r²SCAN gives Ca$_2$Ir$_5$B$_4$ in Fmmm an absorptive part of the interband relative permittivity at 3 eV of 12 and an absorptive part of the interband relative permittivity at 5 eV of 7.8.
r²SCAN predicts that Y$_2$BC$_2$ in I4/mmm has an absorptive part of the interband relative permittivity at 3 eV of 5.7 and an absorptive part of the interband relative permittivity at 5 eV of 5.7.
r²SCAN predicts that SrZn2AlGe in Imm2 has an absorptive part of the interband relative permittivity at 3 eV of 18 and an absorptive part of the interband relative permittivity at 5 eV of 6.4.
r²SCAN predicts that TiIrAl in P6$_3$/mmc has an absorptive part of the interband relative permittivity at 3 eV of 12 and an absorptive part of the interband relative permittivity at 5 eV of 8.6.
r²SCAN gives CeCoAl in C2/m an absorptive part of the interband relative permittivity at 3 eV of 18 and an absorptive part of the interband relative permittivity at 5 eV of 9.7.
r²SCAN gives Ca2Mg5As3N2 in I4/mmm an absorptive part of the interband relative permittivity at 0.5 eV of 15, an absorptive part of the interband relative permittivity at 0.75 eV of 9.2, an absorptive part of the interband relative permittivity at 1 eV of 7.7, an absorptive part of the interband relative permittivity at 1.25 eV of 4.1, an absorptive part of the interband relative permittivity at 1.5 eV of 2.6 and an absorptive part of the interband relative permittivity at 2 eV of 0.62.
r²SCAN gives Zr$_3$Ni$_2$Ge$_4$ in C2/m an absorptive part of the interband relative permittivity at 3 eV of 15 and an absorptive part of the interband relative permittivity at 5 eV of 13.
r²SCAN predicts that Sr3Mg8Zn3 in Immm has an absorptive part of the interband relative permittivity at 3 eV of 5.6 and an absorptive part of the interband relative permittivity at 5 eV of 2.1.
r²SCAN gives ScNiZn$_{11}$ in C2/m an absorptive part of the interband relative permittivity at 3 eV of 22 and an absorptive part of the interband relative permittivity at 5 eV of 6.3.
r²SCAN predicts that delta-TaN in Fm-3m has an absorptive part of the interband relative permittivity at 3 eV of 1.8 and an absorptive part of the interband relative permittivity at 5 eV of 3.4.
r²SCAN predicts that SrNi$_6$Ge$_4$ in P$\bar{6}$m2 has an absorptive part of the interband relative permittivity at 3 eV of 11 and an absorptive part of the interband relative permittivity at 5 eV of 9.0.
r2SCAN+rVV10 predicts that Sr$_2$PdSi in R3m has an absorptive part of the interband relative permittivity at 0.5 eV of 52, an absorptive part of the interband relative permittivity at 0.75 eV of 40, an absorptive part of the interband relative permittivity at 1 eV of 25, an absorptive part of the interband relative permittivity at 1.25 eV of 15, an absorptive part of the interband relative permittivity at 1.5 eV of 13 and an absorptive part of the interband relative permittivity at 2 eV of 5.3.
r²SCAN gives ScGaSn$_2$ in P4/mmm an absorptive part of the interband relative permittivity at 0.5 eV of 103, an absorptive part of the interband relative permittivity at 0.75 eV of 85, an absorptive part of the interband relative permittivity at 1 eV of 63, an absorptive part of the interband relative permittivity at 1.25 eV of 47, an absorptive part of the interband relative permittivity at 1.5 eV of 39 and an absorptive part of the interband relative permittivity at 2 eV of 25.
r²SCAN predicts that Pd$_2$Zn$_3$Al$_2$ in C2/m has an absorptive part of the interband relative permittivity at 3 eV of 13 and an absorptive part of the interband relative permittivity at 5 eV of 7.8.
r²SCAN predicts that La$_2$MgPt$_2$Al$_3$ in Cm has an absorptive part of the interband relative permittivity at 3 eV of 9.9 and an absorptive part of the interband relative permittivity at 5 eV of 7.1.
r²SCAN predicts that VFe$_4$Pd in F$\bar{4}$3m has an absorptive part of the interband relative permittivity at 0.5 eV of 44, an absorptive part of the interband relative permittivity at 0.75 eV of 65, an absorptive part of the interband relative permittivity at 1 eV of 67, an absorptive part of the interband relative permittivity at 1.25 eV of 46, an absorptive part of the interband relative permittivity at 1.5 eV of 33 and an absorptive part of the interband relative permittivity at 2 eV of 25.
r²SCAN predicts that ScHfAu2Ga2 in P-6m2 has an absorptive part of the interband relative permittivity at 3 eV of 14 and an absorptive part of the interband relative permittivity at 5 eV of 10.
r²SCAN gives Rh5Ga4Ge in P4/mmm an absorptive part of the interband relative permittivity at 0.5 eV of 79, an absorptive part of the interband relative permittivity at 0.75 eV of 34, an absorptive part of the interband relative permittivity at 1 eV of 25, an absorptive part of the interband relative permittivity at 1.25 eV of 19, an absorptive part of the interband relative permittivity at 1.5 eV of 17 and an absorptive part of the interband relative permittivity at 2 eV of 15.
r2SCAN+rVV10 predicts that NaCl-type TmBi has an absorptive part of the interband relative permittivity at 0.5 eV of 9.1, an absorptive part of the interband relative permittivity at 0.75 eV of 2.5, an absorptive part of the interband relative permittivity at 1 eV of 3.4, an absorptive part of the interband relative permittivity at 1.25 eV of 15, an absorptive part of the interband relative permittivity at 1.5 eV of 15 and an absorptive part of the interband relative permittivity at 2 eV of 14.
r²SCAN gives YNbSi in P4/nmm an absorptive part of the interband relative permittivity at 0.5 eV of 23, an absorptive part of the interband relative permittivity at 0.75 eV of 19, an absorptive part of the interband relative permittivity at 1 eV of 16, an absorptive part of the interband relative permittivity at 1.25 eV of 18, an absorptive part of the interband relative permittivity at 1.5 eV of 20 and an absorptive part of the interband relative permittivity at 2 eV of 19.
r²SCAN predicts that WFe$_2$Ni$_2$ in C2/m has an absorptive part of the interband relative permittivity at 0.5 eV of 62, an absorptive part of the interband relative permittivity at 0.75 eV of 55, an absorptive part of the interband relative permittivity at 1 eV of 52, an absorptive part of the interband relative permittivity at 1.25 eV of 50, an absorptive part of the interband relative permittivity at 1.5 eV of 39 and an absorptive part of the interband relative permittivity at 2 eV of 29.
r²SCAN predicts that Sr$_2$Ca$_3$Ag$_2$ in C2/m has an absorptive part of the interband relative permittivity at 0.5 eV of 87, an absorptive part of the interband relative permittivity at 0.75 eV of 38, an absorptive part of the interband relative permittivity at 1 eV of 21, an absorptive part of the interband relative permittivity at 1.25 eV of 15, an absorptive part of the interband relative permittivity at 1.5 eV of 12 and an absorptive part of the interband relative permittivity at 2 eV of 5.4.
r²SCAN gives Mo$_2$IrPt in Pmm2 an absorptive part of the interband relative permittivity at 3 eV of 34 and an absorptive part of the interband relative permittivity at 5 eV of 12.
r²SCAN gives Ca$_2$Pt$_4$CuAs$_3$ in P$\bar{4}$m2 an absorptive part of the interband relative permittivity at 3 eV of 9.4 and an absorptive part of the interband relative permittivity at 5 eV of 6.3.
r²SCAN predicts that BaSn4 in I4/mmm has an absorptive part of the interband relative permittivity at 3 eV of 12 and an absorptive part of the interband relative permittivity at 5 eV of 5.2.
r2SCAN+rVV10 predicts that Sr$_2$CuAs$_2$ in C2/m has an absorptive part of the interband relative permittivity at 0.5 eV of 0.27, an absorptive part of the interband relative permittivity at 0.75 eV of 0.95, an absorptive part of the interband relative permittivity at 1 eV of 1.9, an absorptive part of the interband relative permittivity at 1.25 eV of 3.0, an absorptive part of the interband relative permittivity at 1.5 eV of 4.4 and an absorptive part of the interband relative permittivity at 2 eV of 13.
r²SCAN gives UCo2 in Fd-3m an absorptive part of the interband relative permittivity at 3 eV of 32 and an absorptive part of the interband relative permittivity at 5 eV of 10.
r²SCAN gives Zr$_3$Mn$_2$Fe in P4/mmm an absorptive part of the interband relative permittivity at 3 eV of 14 and an absorptive part of the interband relative permittivity at 5 eV of 9.9.
r²SCAN predicts that YCu$_2$As$_2$O$_4$Se$_2$ in C2/m has an absorptive part of the interband relative permittivity at 0.5 eV of 14, an absorptive part of the interband relative permittivity at 0.75 eV of 1.4, an absorptive part of the interband relative permittivity at 1 eV of 0.59, an absorptive part of the interband relative permittivity at 1.25 eV of 0.35, an absorptive part of the interband relative permittivity at 1.5 eV of 0.28 and an absorptive part of the interband relative permittivity at 2 eV of 4.4.
r2SCAN+rVV10 gives BaSr$_2$SbN in P4/mmm an absorptive part of the interband relative permittivity at 0.5 eV of 0.49, an absorptive part of the interband relative permittivity at 0.75 eV of 0.55, an absorptive part of the interband relative permittivity at 1 eV of 0.63, an absorptive part of the interband relative permittivity at 1.25 eV of 1.8, an absorptive part of the interband relative permittivity at 1.5 eV of 2.8 and an absorptive part of the interband relative permittivity at 2 eV of 5.1.
r²SCAN gives Sc$_2$NiSn$_6$ in Cmmm an absorptive part of the interband relative permittivity at 3 eV of 20 and an absorptive part of the interband relative permittivity at 5 eV of 8.9.
r²SCAN gives ScMnRuSi2 in I-4m2 an absorptive part of the interband relative permittivity at 3 eV of 14 and an absorptive part of the interband relative permittivity at 5 eV of 8.8.